Computed values

decomposition of chemisorbed or physisorbed CH3OH to surface-bound CH2OH and H on Al/Ni-terminated NiAl(110) | harmonic transition-state theory on r2SCAN+rVV10//rev-vdW-DF2 (remark: the same calculation in rev-vdW-DF2 missed its lab check on barriers) | log10 of the forward rate constant in s⁻¹ (200 °C): -0.9 | log10 of the forward rate constant in s⁻¹ (300 °C): 1.3 | log10 of the forward rate constant in s⁻¹ (400 °C): 2.8 | log10 of the backward rate constant in s⁻¹ (300 °C, per site at unit coverages): 4.5 | log10 of the reaction probability per collision from the gas (300 °C): -7.9
Langmuir–Hinshelwood step acac(ad) + O(ad) → CH3C(O)CHC(CH2)O(ad) + OH(ad) on Ru(10-15), acac: acetylacetonate | harmonic transition-state theory on optB88-vdW//rev-vdW-DF2 (remark: the same calculation in rev-vdW-DF2 missed its lab check on barriers) | log10 of the forward rate constant in s⁻¹ (200 °C, per site at unit coverages): -1.0 | log10 of the forward rate constant in s⁻¹ (300 °C, per site at unit coverages): 1.3 | log10 of the forward rate constant in s⁻¹ (400 °C, per site at unit coverages): 3.0 | log10 of the backward rate constant in s⁻¹ (300 °C, per site at unit coverages): 2.3
dissociation step *Al(CH2CHCH2)I2 → *AlI2 + *CH2CHCH2 on the (110) facet of IrAl terminated by both Al and Ir | harmonic transition-state theory on rev-vdW-DF2 (remark: this method missed its lab check on barriers) | log10 of the forward rate constant in s⁻¹ (200 °C): 2.8 | log10 of the forward rate constant in s⁻¹ (300 °C): 4.7 | log10 of the forward rate constant in s⁻¹ (400 °C): 6.0 | log10 of the backward rate constant in s⁻¹ (300 °C, per site at unit coverages): 4.6 | log10 of the reaction probability per collision from the gas (300 °C): 0.0
reaction Ni(cyclo[CCHCHCHCH])(NO)* → Ni(NO)* + cyclo[CCHCHCHCH]* on Ni-terminated δ-Ni2Si(100) (axes b < a < c) | harmonic transition-state theory on r2SCAN+rVV10//rev-vdW-DF2 (remark: the same calculation in rev-vdW-DF2 missed its lab check on barriers) | log10 of the forward rate constant in s⁻¹ (200 °C): 7.1 | log10 of the forward rate constant in s⁻¹ (300 °C): 8.1 | log10 of the forward rate constant in s⁻¹ (400 °C): 8.8 | log10 of the backward rate constant in s⁻¹ (300 °C, per site at unit coverages): 7.9
the reaction Mo(CH3NCH2)* → Mo* + CH3NCH2* on Mo(110) | harmonic transition-state theory on rev-vdW-DF2 (remark: this method missed its lab check on barriers) | log10 of the forward rate constant in s⁻¹ (200 °C): 7.8 | log10 of the forward rate constant in s⁻¹ (300 °C): 8.7 | log10 of the forward rate constant in s⁻¹ (400 °C): 9.4 | log10 of the backward rate constant in s⁻¹ (300 °C, per site at unit coverages): 7.0
bond scission of adsorbed CCHCHCCHO that gives CCHCHCCO* and H* on rhodium (211) | harmonic transition-state theory on RPBE//rev-vdW-DF2 | log10 of the forward rate constant in s⁻¹ (200 °C): 4.0 | log10 of the forward rate constant in s⁻¹ (300 °C): 5.6 | log10 of the forward rate constant in s⁻¹ (400 °C): 6.8 | log10 of the backward rate constant in s⁻¹ (300 °C, per site at unit coverages): 2.3
elementary step CH3CH2CH2C* + * → CH3CH2CHC* + H* on RuAl(100) with Al termination | harmonic transition-state theory on r2SCAN+rVV10//rev-vdW-DF2 (remark: the same calculation in rev-vdW-DF2 missed its lab check on barriers) | log10 of the forward rate constant in s⁻¹ (200 °C): 7.4 | log10 of the forward rate constant in s⁻¹ (300 °C): 8.3 | log10 of the forward rate constant in s⁻¹ (400 °C): 9.0 | log10 of the backward rate constant in s⁻¹ (300 °C, per site at unit coverages): 8.4
bond scission of adsorbed CH3CH(CH)NC(CH3)NCH(CH2)CH3 that gives CH3CH(CH)NC(CH3)NCH(CH)CH3* and H* on cobalt (0001) | harmonic transition-state theory on r2SCAN+rVV10//rev-vdW-DF2 (remark: the same calculation in rev-vdW-DF2 missed its lab check on barriers; its magnetic state may differ from rev-vdW-DF2's) | log10 of the forward rate constant in s⁻¹ (200 °C): 6.4 | log10 of the forward rate constant in s⁻¹ (300 °C): 7.6 | log10 of the forward rate constant in s⁻¹ (400 °C): 8.5 | log10 of the backward rate constant in s⁻¹ (300 °C, per site at unit coverages): 2.8
Ni–CH3N(CH3)CH2C(CH3)O bond cleavage, Ni(CH3N(CH3)CH2C(CH3)O)* → Ni* + CH3N(CH3)CH2C(CH3)O*, on Ni/Si-terminated NiSi (111) | harmonic transition-state theory on rev-vdW-DF2 (remark: this method missed its lab check on barriers; the barrier may be too low, as DFT didn't follow the whole path) | log10 of the forward rate constant in s⁻¹ (200 °C): 5.4 | log10 of the forward rate constant in s⁻¹ (300 °C): 6.8 | log10 of the forward rate constant in s⁻¹ (400 °C): 7.7 | log10 of the backward rate constant in s⁻¹ (300 °C, per site at unit coverages): 4.2
CCHCH2CHCCH2CH2CO* + O* -> CCHCH2CHCCHCH2CO* + OH* on Ir (111) | harmonic transition-state theory on optB88-vdW//rev-vdW-DF2 (remark: the same calculation in rev-vdW-DF2 missed its lab check on barriers) | log10 of the forward rate constant in s⁻¹ (200 °C, per site at unit coverages): -0.3 | log10 of the forward rate constant in s⁻¹ (300 °C, per site at unit coverages): 2.0 | log10 of the forward rate constant in s⁻¹ (400 °C, per site at unit coverages): 3.7 | log10 of the backward rate constant in s⁻¹ (300 °C, per site at unit coverages): 3.8
dissociation step *Ti(NH2)Br → *TiBr + *NH2 on the (100) facet of TiN terminated by both N and Ti | harmonic transition-state theory on RPBE//rev-vdW-DF2 | log10 of the forward rate constant in s⁻¹ (200 °C): -4.4 | log10 of the forward rate constant in s⁻¹ (300 °C): -1.3 | log10 of the forward rate constant in s⁻¹ (400 °C): 0.8 | log10 of the backward rate constant in s⁻¹ (300 °C, per site at unit coverages): 12.8
conversion of the ring species cyclo[C(CH2CH3)CH2CH2CH2CH2]* to cyclo[C(CH2CH3)CH2CH2CH2CH]* with release of H* onto Ni(111) | harmonic transition-state theory on r2SCAN+rVV10//rev-vdW-DF2 (remark: the same calculation in rev-vdW-DF2 missed its lab check on barriers) | log10 of the forward rate constant in s⁻¹ (200 °C): 10.6 | log10 of the forward rate constant in s⁻¹ (300 °C): 11.0 | log10 of the forward rate constant in s⁻¹ (400 °C): 11.3 | log10 of the backward rate constant in s⁻¹ (300 °C, per site at unit coverages): 3.6
reaction Ru(dmbd)(CO)3* → Ru(CH3C(CH)C(CH2)CH3)(CO)3* + H* on Ru/Si-terminated CsCl-type RuSi(110), dmbd: 2,3-dimethylbutadiene | harmonic transition-state theory on optB88-vdW//rev-vdW-DF2 (remark: the same calculation in rev-vdW-DF2 missed its lab check on barriers; the barrier may be too low, as DFT didn't follow the whole path) | log10 of the forward rate constant in s⁻¹ (200 °C): 2.4 | log10 of the forward rate constant in s⁻¹ (300 °C): 4.2 | log10 of the forward rate constant in s⁻¹ (400 °C): 5.5 | log10 of the backward rate constant in s⁻¹ (300 °C, per site at unit coverages): -2.5 | log10 of the reaction probability per collision from the gas (300 °C): -5.8
the reaction CHNH* → CNH* + H* on W(110) | harmonic transition-state theory on rev-vdW-DF2 (remark: this method missed its lab check on barriers) | log10 of the forward rate constant in s⁻¹ (200 °C): 1.8 | log10 of the forward rate constant in s⁻¹ (300 °C): 3.8 | log10 of the forward rate constant in s⁻¹ (400 °C): 5.2 | log10 of the backward rate constant in s⁻¹ (300 °C, per site at unit coverages): 2.8
reaction Si(CH3)(OC(CH3)(CHC(CH3)(O)))* → acac* + SiCH3* on Cu(111), acac: acetylacetonate | harmonic transition-state theory on rev-vdW-DF2 (remark: this method missed its lab check on barriers) | log10 of the forward rate constant in s⁻¹ (200 °C): 4.9 | log10 of the forward rate constant in s⁻¹ (300 °C): 6.3 | log10 of the forward rate constant in s⁻¹ (400 °C): 7.2 | log10 of the backward rate constant in s⁻¹ (300 °C, per site at unit coverages): 10.5
CH2CHC* → CH2* + CHC* over the Si-terminated (011) facet of PtSi (b < a < c) | harmonic transition-state theory on RPBE//rev-vdW-DF2 | log10 of the forward rate constant in s⁻¹ (200 °C): -0.2 | log10 of the forward rate constant in s⁻¹ (300 °C): 2.4 | log10 of the forward rate constant in s⁻¹ (400 °C): 4.2 | log10 of the backward rate constant in s⁻¹ (300 °C, per site at unit coverages): 5.7
the reaction SiCl2I* → SiClI* + Cl* on Si-terminated CoSi2(111) | harmonic transition-state theory on r2SCAN+rVV10//rev-vdW-DF2 (remark: the same calculation in rev-vdW-DF2 missed its lab check on barriers) | log10 of the forward rate constant in s⁻¹ (200 °C): 9.9 | log10 of the forward rate constant in s⁻¹ (300 °C): 10.4 | log10 of the forward rate constant in s⁻¹ (400 °C): 10.7 | log10 of the backward rate constant in s⁻¹ (300 °C, per site at unit coverages): 9.0
the reaction CH3O* → HCHO* + H* on Sc/Si-terminated ScSi(010) (axes c < a < b) | harmonic transition-state theory on optB88-vdW//rev-vdW-DF2 (remark: the same calculation in rev-vdW-DF2 missed its lab check on barriers) | log10 of the forward rate constant in s⁻¹ (200 °C): 0.6 | log10 of the forward rate constant in s⁻¹ (300 °C): 2.6 | log10 of the forward rate constant in s⁻¹ (400 °C): 4.0 | log10 of the backward rate constant in s⁻¹ (300 °C, per site at unit coverages): 6.1
H loss from AlH(N(CH3)2)* to form Al(N(CH3)2)* + H* on Al3Sc(111) (Al/Sc-terminated) | harmonic transition-state theory on RPBE//rev-vdW-DF2 | log10 of the forward rate constant in s⁻¹ (200 °C): 12.1 | log10 of the forward rate constant in s⁻¹ (300 °C): 12.5 | log10 of the forward rate constant in s⁻¹ (400 °C): 12.8 | log10 of the backward rate constant in s⁻¹ (300 °C, per site at unit coverages): 8.7
reaction Ir(acac)* → Ir(CH3C(O)CHC(CH2)O)* + H* on Si-terminated IrSi(011) (axes b < a < c), acac: acetylacetonate | harmonic transition-state theory on rev-vdW-DF2 (remark: this method missed its lab check on barriers) | log10 of the forward rate constant in s⁻¹ (200 °C): 6.3 | log10 of the forward rate constant in s⁻¹ (300 °C): 7.2 | log10 of the forward rate constant in s⁻¹ (400 °C): 8.0 | log10 of the backward rate constant in s⁻¹ (300 °C, per site at unit coverages): 7.2
reaction H2* + Cl* → HCl* + H* on Si-terminated TiSi(210) (axes b < c < a) | harmonic transition-state theory on RPBE//rev-vdW-DF2 | log10 of the forward rate constant in s⁻¹ (200 °C, per site at unit coverages): -1.4 | log10 of the forward rate constant in s⁻¹ (300 °C, per site at unit coverages): 1.0 | log10 of the forward rate constant in s⁻¹ (400 °C, per site at unit coverages): 2.7 | log10 of the backward rate constant in s⁻¹ (300 °C, per site at unit coverages): 10.5
decomposition of surface-bound CH2CH to surface-bound CH2 and CH on aluminum-terminated Al3Ta(110) | harmonic transition-state theory on RPBE//rev-vdW-DF2 | log10 of the forward rate constant in s⁻¹ (200 °C): -2.6 | log10 of the forward rate constant in s⁻¹ (300 °C): 0.0 | log10 of the forward rate constant in s⁻¹ (400 °C): 1.9 | log10 of the backward rate constant in s⁻¹ (300 °C, per site at unit coverages): 1.9
reaction Ti(CH3)CpCl2* → TiCpCl2* + CH3* on Al-terminated γ-TiAl(110) | harmonic transition-state theory on optB88-vdW//rev-vdW-DF2 (remark: the same calculation in rev-vdW-DF2 missed its lab check on barriers; the barrier may be far too high, as the path may not begin at the reactant's lowest pose; DFT didn't follow the whole path) | log10 of the forward rate constant in s⁻¹ (200 °C): 6.4 | log10 of the forward rate constant in s⁻¹ (300 °C): 7.5 | log10 of the forward rate constant in s⁻¹ (400 °C): 8.3 | log10 of the backward rate constant in s⁻¹ (300 °C, per site at unit coverages): 1.7
dissociation step *Al(CH3)ClF → *AlClF + *CH3 on the (110) facet of RhAl terminated by both Al and Rh | harmonic transition-state theory on RPBE//rev-vdW-DF2 | log10 of the forward rate constant in s⁻¹ (200 °C): 8.5 | log10 of the forward rate constant in s⁻¹ (300 °C): 9.1 | log10 of the forward rate constant in s⁻¹ (400 °C): 9.5 | log10 of the backward rate constant in s⁻¹ (300 °C, per site at unit coverages): 10.3 | log10 of the reaction probability per collision from the gas (300 °C): -0.6